DFT results

With DFT-PBEsol, we obtain for Sr3BaAsSe2I [Pm] a polycrystalline longitudinal elastic wave velocity vl of 3.760 km s⁻¹, a speed of sound (shear waves, polycrystal) of 2.166 km s⁻¹ and a Debye temperature (elastic) of 223.0 K.